HSE06 run on MnCdCl4, two-dimensional structure finished: ionisation energy = 7.8 eV
PBEsol run on FeGa (Pm-3m) finished: calculated density = 8.965 g cm⁻³, average nearest-neighbor distance = 2.472 angstrom, unit-cell edge length a = 2.854 angstrom, mean Fe-site bond distance (CN = 8) = 2.472 angstrom
PBE+U run on tetragonal Gd5Zn2Sn (I4/mcm, no. 140) finished: maximum spin magnetic moment on a single atom = 7.080 μ_B
PBEsol run on tetragonal ordered Ga0.5Al0.5P (P-4m2, no. 115), +1.5% strain along the [001] axis, no transverse cell relaxation finished: average nearest-neighbor distance = 2.373 angstrom, minimum first-shell coordination distance d_min of Al = 2.376 angstrom, longest Al bond length in the first coordination shell = 2.376 angstrom
r2SCAN run on cubic RuFe (Pm-3m, no. 221) (remark: doubtful) finished: cell volume per atom = 13 Å³ per atom
WC run on orthorhombic Fe2Co2PdNi3 (Pmm2, no. 25) finished: E_f = 0.0 eV per atom
PET-OMat-S (machine-learned potential) run on orthorhombic ordered TiSi0.5Ge0.5 (Pmmm, no. 47) (remark: without LO-TO splitting) finished: ω_max(Γ) = 355 cm^-1
PET-OMAD-S (machine-learned potential) run on tetragonal LaAgPb5 (P4/mmm, no. 123), +1.5% biaxial (001) strain at constant perpendicular cell length finished: strain energy = 3.635 meV/atom, average in-plane stress (tensile positive) = 1.297 GPa